## orthorhombic metaboric acid (H3B3O6)
r²SCAN+rVV10 results
K/G: 2.46
compressional wave velocity: 4.32 km s⁻¹
transverse elastic wave velocity vt: 2.22 km s⁻¹
Debye sound velocity vD: 2.48 km s⁻¹
Debye characteristic temperature: 352 K
minimum phonon thermal conductivity: 1.1 W/m·K

## La6SiP2Te3 in C2/m, #12
r²SCAN+rVV10 results
worst-axis ρ0λ: 36.5 ×10⁻¹⁶ Ω m²

## K3LaGe2O7 in P63/mmc, #194
r2SCAN meta-GGA results
effective hole mass parallel to the ab plane: 2.2 m_e

## CaCuZn11 in C2/m, #12
r2SCAN meta-GGA results
worst-axis ρ0λ: 12.0 ×10⁻¹⁶ Ω m²